Simulation summary

SrInBi2 (P4/mmm) | PBEsol | density of electronic states g(E) within roughly 0.4 eV on either side of the Fermi level 0.468 states/eV per atom
PtAg3Zn4, (110) film, about 8 Å thick | HSE06 | density of electronic states g(E) within roughly 0.2 eV on either side of the Fermi level 0.291 states/eV per atom
Ta2Al (001) surface (I4_1/amd), 6.5 Å slab | r2SCAN | workfunction 4.60 eV
MgZnGaPN4 (Pc) | HSE06 | effective mass of electrons 0.33 m_0
ZrTiPt2Si2 (R3m), neutral Pt vacancy (next to 4 Si, 3 Ti and 1 Zr), 24-atom cell, from the pure elements | rSCAN (remark: doubtful: it includes the strain energy of another functional's geometry) | energy of formation 3.71 eV
YAu2Ga2 (I4/mmm) | r2SCAN | density of electronic states g(E) within roughly 0.4 eV on either side of the Fermi level 0.435 states/eV per atom
ordered Cs0.2K0.8H (010) surface (C2/m), 8.1 Å slab | r2SCAN+SOC | ionization energy 3.46 eV
Pd6ZnSi (100) surface (I4/mmm), 6.1 Å slab | HSE06 (remark: doubtful) | density of electronic states g(E) within roughly 0.2 eV on either side of the Fermi level 0.484 states/eV per atom
LaRh2 (10-10) surface (P6_3/mmc), 13.9 Å slab | HSE06 | workfunction 2.61 eV
Mg3Sc4Ru (P4/mmm) | PBEsol | formation energy from the elements -0.20 eV per atom
La2BiSbTe2 (P-4m2), W(Bi), substituted fraction x = 1/4 | SevenNet-0 (machine-learned potential) | energy of substitution 3.25 eV
LiCaAs, (001)-oriented film, thickness ≈ 8 Å, Cd substituted for the outermost Ca | HISS | ionization energy 4.42 eV
TiAgAl2 (110) surface (P4mm), 8.4 Å slab | LDA | workfunction 4.27 eV
Fe4Al3Si (P4/mmm) | PET-OMat-S (machine-learned potential) | frequency of the lowest Γ-point optical mode (negative values denote imaginary frequencies) 128.5 1/cm
SrO4Cl2, neutral V(Sr) in a sheet, supercell size: 28 atoms | PBEsol | workfunction 4.64 eV
Ca4ZnAl (P4/mmm), neutral Al(Zn), supercell size: 24 atoms | r2SCAN | mean radial displacement of the defect's first coordination shell (positive outward) 0.018 angstrom | greatest distance moved by any host atom 0.018 angstrom